Calculated properties

anatase-type TaNO(100) slab, 7.8 Å film | vdW-DF2 | conduction band minimum below the vacuum level: 4.66 eV
Hf3Ta2Se10 [C2/m] | r2SCAN+rVV10 (remark: doubtful: it includes the strain energy of another functional's geometry) | formation enthalpy: -1.27 eV/atom
ordered Cs₀.₅K₀.₅C(010) slab [Pnma], 11.7 Å film | PBEsol (remark: doubtful: the cell isn't fully relaxed) | conduction band minimum below the vacuum level: 0.80 eV
C15 CaRh₂, Ca-site Ta, 1 in 8 | r²SCAN (remark: doubtful) | substitutional energy: 0.88 eV
Ba₂Ca₂PBiO [I4mm], neutral Ca interstitial, 35-atom cell, from the pure elements | r2SCAN+D3(BJ)-ATM (remark: doubtful: it includes the strain energy of another functional's geometry) | formation energy: 2.31 eV
Sr₃Pd₆Bi₂Sb [P-3m1], neutral Pd vacancy, 36-atom cell | GAM | DOS near EF (about ±0.4 eV): 0.350 states/eV per atom
YScGe₂(010) slab [Pmc2₁], 11.1 Å film | PET-MAD-S 1.6 (machine-learned potential) | E_surf: 1.50 J/m^2
TiMnFeAl [F-43m], (110) surface, 8.2 Å film | PBEsol (remark: doubtful) | E_surf: 2.50 J/m^2